Formula, Space group, Functional, Mean atoms-in-molecules (AIM) charge on La [e], Mean atoms-in-molecules (AIM) charge on Cu [e], Mean atoms-in-molecules (AIM) charge on Si [e]
La2CuSi2, C2/m, r2SCAN, 1.34, -0.57, -1.05